First-principles data

1. alpha-Al₂O₃, gallium–magnesium defect pair (Ga_Al–Mg_Al), charge +1, spin 1, about C1 symmetry, nucleus: O with 4 Al at 1.88 to 2.05 Å, 7.2 Å from the atom with the most spin: hybrid DFT (HSE06) isotropic ¹⁷O hyperfine coupling a -11.5 MHz, axial ¹⁷O hyperfine coupling b (A∥ = a + 2b) -15.4 MHz, net spin on the atom (in its Voronoi cell) 0.180 electrons, net s spin on the atom (in its PAW sphere) 0.004 electrons, net p spin on the atom (in its PAW sphere) 0.158 electrons
2. monoclinic HfO2 [P21/c], Ti on Hf's site next to interstitial Li, charge -1, spin 1, about C1 symmetry, nucleus: O with 3 Hf at 2.09 to 2.18 Å and 1 Ti at 2.19 Å, 2.19 Å from the atom with the most spin: r2SCAN on HSE06 geometries (remark: in a test radical the isotropic part was over 25% off the all-electron value) isotropic ¹⁷O hyperfine coupling a 0.47 MHz, axial ¹⁷O hyperfine coupling b (A∥ = a + 2b) 0.77 MHz